Computed values

[r²SCAN] cubic SnCrSrBaO6 (F-43m, cubic), -3% biaxial strain in the (001) plane: theoretical density = 6.636 g/cm3, average nearest-neighbor distance ⟨dNN⟩ = 2.085 Å, d_min(Sn–first shell) = 2.010 Å, d_max from Sn to its first coordination shell = 2.077 Å, lattice strain perpendicular to the (001) planes = 2.800 %
[GGA-PBEsol] orthorhombic Ni2FeMn (Pmmm, orthorhombic) (remark: not the ground state): a = 2.448 Å, cell parameter along the b axis = 3.556 Å, unit cell dimension c = 4.912 Å, theoretical density = 8.860 g/cm3, average nearest-neighbor distance ⟨dNN⟩ = 2.447 Å, d_min(Ni–first shell) = 2.445 Å
[r²SCAN] Mg4Zn3CdSe8 (C2), +4.5% uniaxial strain along [001]: hole effective mass mh* harmonically averaged over directions = 0.436 m_e, strain energy per atom = 8.172 meV per atom, σ (uniaxial, tension positive) = 2.325 GPa
[SevenNet-l3i5 (machine-learned potential)] tetragonal Ge2OF2 (P42/nmc, tetragonal) (remark: doubtful: it relaxed to a cell whose proportions differ from the given one's by over 8%): GH = 9.37 GPa, aggregate Young's modulus Y (VRH) = 23.87 GPa, C11 = 47.61 GPa, C12 = 11.52 GPa, C13 = 5.68 GPa, C33 = 25.84 GPa
[optPBE-vdW] RhAlCu2 (Pmm2), -2% biaxial strain in the (001) plane: volume = 13 Å3/atom
[RPA@r²SCAN] rhombohedral HfAl2MgO6 (R3, rhombohedral): E_form = -3.4 eV atom⁻¹
[HSE06] cubic Ir4ScMg (F-43m, cubic), -1% uniaxial strain along [111]: calculated bandgap = 0.0 eV
[r²SCAN] monoclinic WNbTaHfC4 (Cm, monoclinic), -1% uniaxial strain along [001]: d_max from Ta to its first coordination shell = 2.246 Å, mean transverse strain ε_trans = 0.238 %
[r²SCAN+SOC] monoclinic TaSc2C2 (C2/c, monoclinic): E_form = -0.8 eV atom⁻¹
[r²SCAN] monoclinic Sn5Au6 (C2/c, monoclinic): a = 12.04 Å, cell parameter along the b axis = 7.586 Å, unit cell dimension c = 10.97 Å, theoretical density = 11.87 g/cm3, average nearest-neighbor distance ⟨dNN⟩ = 2.755 Å, ∠(a, c) of the conventional cell = 97.45 °
[PET-MAD-S 1.6 (machine-learned potential)] TiTaGaC (P-3m1): GH = 106.4 GPa, aggregate Young's modulus Y (VRH) = 260.6 GPa, C11 = 276.7 GPa, C12 = 82.16 GPa, C13 = 100.3 GPa, C33 = 307.8 GPa
[r²SCAN] KAgC2 (P42/mmc) (remark: doubtful: two programs disagree under PBEsol): volume = 25 Å3/atom
[rev-vdW-DF2] rhombohedral PtTi3S8 (R-3m, rhombohedral), +3% biaxial strain in the (0001) plane: volume = 20 Å3/atom
[r²SCAN] 3R-CuCNS, +0.8% uniaxial strain along [11-20] (remark: doubtful): CBM effective mass = 1.61 m_e
[GGA-PBEsol] AgGaSe2 (P42/m): C33 = 42.56 GPa, C44 = 0.74 GPa, Poisson's ratio νH in the Hill approximation = 0.322, speed of sound (longitudinal, polycrystalline) = 1.652 km/s, shear sound speed (polycrystalline) = 0.846 km/s, Debye characteristic temperature from elastic data = 91.24 K; vs measured: AgGaSe2 (chalcopyrite, I-42d): Debye temperature = 156 K
[MACE-MPA-0 (machine-learned potential)] V3Fe2Pt (P3m1): lowest zone-center optical phonon frequency (negative if imaginary) = -25.52 cm-1
[r²SCAN] monoclinic Ga2SrBaF10 (C2, monoclinic) (remark: doubtful): hole effective mass mh* harmonically averaged over directions = 8.375 m_e
[PET-OMat-S (machine-learned potential)] orthorhombic Ni2PtCoSi5 (Imm2, orthorhombic), +4.5% biaxial strain in the (001) plane: strain energy per atom = 18.71 meV per atom, mean in-plane normal stress in the tension-positive convention = 5.039 GPa
[GGA-PBEsol] orthorhombic IrZrSi (Pnma, orthorhombic): E_form = -1.2 eV atom⁻¹
[GGA-PBEsol] SrS3 (Aea2), -2.4% biaxial strain in the (001) plane: volume = 24 Å3/atom
[Stillinger-Weber (force field)] monoclinic HgCdZn3SeTe4 (Pm, monoclinic), -3% uniaxial strain along [010]: strain energy per atom = 4.031 meV per atom, σ (uniaxial, tension positive) = -1.474 GPa
[r²SCAN] tetragonal AuNi6Pt (P4/mmm, tetragonal): magnetic moment per atom = 0.6 μB/atom
[r²SCAN] monoclinic HfLi2Na2S2O2 (C2/m, monoclinic): volume = 15 Å3/atom
[M06-SX] A15 IrMo3: density of states N(E) averaged over approximately EF ± 0.2 eV = 0.545 states/eV per atom